DFT results

Within DFT (r2SCAN), Li3Mn2SnAs (space group No. 99) is found to have a lowest energy among non-FM spin configurations, referenced to FM of -265 meV per magnetic atom.
Within DFT (r2SCAN), VCo2Ga5 (space group No. 84) is found to have a lowest energy among non-FM spin configurations, referenced to FM of -49 meV per magnetic atom.
Within r2SCAN+U, Sc2V3F15 (space group No. 25) is found to have a lowest energy among non-FM spin configurations, referenced to FM of -9.8 meV per magnetic atom.
Within DFT (r2SCAN), Fe2OCl4 (space group No. 2) is found to have a lowest energy among non-FM spin configurations, referenced to FM of -260 meV per magnetic atom.